{"compound": "CoAg", "space_group": "#166", "system": "(0001) biaxial strain, ε = -0.8%", "method": "hybrid DFT (HSE06)", "calculated band gap [eV]": 0.0}
{"compound": "Ga₂TeSe", "space_group": "#46", "system": "(001) biaxial strain, ε = -1.5%", "method": "rMS-RPBEl", "mean in-plane stress, positive in tension [GPa]": -0.810}
{"compound": "PtTl₂F₆", "space_group": "#164", "system": "+1.5% strain applied along the [11̄00] axis", "method": "DFT (PBEsol)", "calculated band gap [eV]": 2.2}
{"compound": "PdTe2Br6", "space_group": "P-1", "system": "at 2 GPa", "method": "rVV10", "hole mass (harmonic mean over directions) [m_e]": 0.887}
{"compound": "InGaZnO₄ (indium gallium zinc oxide)", "space_group": "#160", "system": "+3% shear deformation between [112̄0] and [11̄00]", "method": "PET-OMat-S (machine-learned potential)", "energy relative to the unstrained cell [meV/atom]": 1.953, "shear stress [GPa]": 1.675}
{"compound": "15R-carborundum", "system": "ε = +1.6% along [11̄00], all other strain components zero", "method": "MEAM (force field)", "energy relative to the unstrained cell [meV/atom]": 3.572, "uniaxial stress, positive in tension [GPa]": 6.859}
{"compound": "SrMgNi₄Sn₂", "space_group": "#166", "method": "DFT (r2SCAN)", "formation energy [eV/atom]": -0.2}
{"compound": "BaAlInPo₄", "space_group": "#93", "method": "PET-MAD-S 1.6 (machine-learned potential)", "transverse speed of sound in a polycrystal [km/s]": 1.341, "elastic Debye temperature [K]": 130.3}
{"compound": "Ba₃LaAg₄", "space_group": "#166", "method": "PET-OMAD-S (machine-learned potential)", "bulk modulus [GPa]": 31}
{"compound": "D019 MoIr₃", "method": "revTPSS", "calculated band gap [eV]": 0.0}
{"compound": "Ag2CoSnS4", "space_group": "I-4", "system": "-1% biaxial strain in the (001) plane", "method": "DFT (PBEsol)", "largest spin moment on one atom [μB]": 1.891, "energy relative to the unstrained cell [meV/atom]": 0.768, "mean in-plane stress, positive in tension [GPa]": -0.579}
{"compound": "Mg₂P₂O₇ (dimagnesium diphosphate)", "space_group": "#14", "system": "lattice fixed to that of Fe₂P₂O₇", "method": "PBEsol+U", "calculated smallest direct gap [eV]": 5.520}
{"compound": "CaTiSe₃", "space_group": "#221", "method": "DFT (PBEsol)", "reflectance at 589 nm [%]": 61.91, "refractive index at 589 nm": 1.646, "extinction coefficient at 589 nm": 3.207, "refractive index at 193 nm": 2.054, "extinction coefficient at 193 nm": 1.656}
{"compound": "Fe₂Co", "space_group": "#164", "system": "(0001) biaxial strain, ε = +2.4%", "method": "TM", "density of states within about 0.2 eV of the Fermi level [states/eV per atom]": 0.502, "mean Fermi velocity [10⁵ m/s]": 4.991, "spin polarisation near the Fermi level [%]": -38.47, "largest spin moment on one atom [μB]": 2.571}
{"compound": "MgCd₂Hg₂Se₅", "space_group": "#119", "system": "(001) biaxial strain, ε = +0.8%", "method": "hybrid DFT (HSE06)", "volume [Å³/atom]": 29}
{"compound": "CsBrCl₂ (cesium bromodichloride)", "space_group": "#194", "system": "(0001) biaxial strain, ε = +3%", "method": "hybrid DFT (HSE06)", "remark": "doubtful", "hole mass (harmonic mean over directions) [m_e]": 2.492}